[r2SCAN] PtNiCu2Al4 (space group Pmmm), -1% biaxial strain in the (001) plane: V/N = 13 Å³ per atom
[PBEsol] InGaN2 (space group Cm): V/N = 13 Å³ per atom
[PW91] Sr2N (space group R-3m), +1.6% uniaxial strain along [0001]: V/N = 30 Å³ per atom
[PBE] CrN2Ti (space group P-6m2) (remark: doubtful: it includes the strain energy of another functional's geometry): enthalpy of formation = -1.0 eV/atom
[PBEsol] K2NiF4 (space group I4/mmm): maximum spin magnetic moment on a single atom = 1.711 μB [experiment: ordered moment = 2 μB (K2NiF4 type, for Ni)]
[LDA] HfNi2Si2 (space group I4/mmm) (remark: doubtful: it includes the strain energy of another functional's geometry): enthalpy of formation = -0.8 eV/atom
[LDA] Cu5Ta (space group R-3c): density of electronic states g(E) within roughly 0.4 eV on either side of the Fermi level = 0.483 states/eV per atom
[PBE] CN5Ti6 (space group C2/m), +3% isotropic strain within the (001) plane: unit cell dimension a = 9.818 Å, unit cell dimension b = 4.384 Å, lattice parameter c = 5.961 Å, theoretical density = 5.060 g cm⁻³, mean NN distance = 2.115 Å, shortest bond length from N to its first coordination sphere = 2.116 Å